{"compound": "amorphous oxide of In and Zn in the atomic ratio 1:3", "system": "O atom (bonded to 3 Zn at 1.86 to 1.96 Å), melt-quench model no. 4, without defects", "method": "HSE06 on r2SCAN geometries", "remark": "such values missed their lab check; a learned potential made the glass", "¹⁷O NMR quadrupolar coupling parameter C_Q [MHz]": 4.73}
{"compound": "Si3Ge (P-4m2) with Te on 4.17% of the Si sites (1.5×10²¹ cm⁻³)", "system": "ordered alloy, periodic array of neutral dopants, site beside 2 Si and 2 Ge, at the undoped r2SCAN lattice, site symmetry mm2", "method": "r2SCAN", "remark": "not checked against measurements; another form is close in energy, and other methods may prefer it", "change in Fermi level penetration into the conduction band caused by the spin–orbit interaction (undoped host, rigid-band model, matched electron concentration) [eV]": 0.000}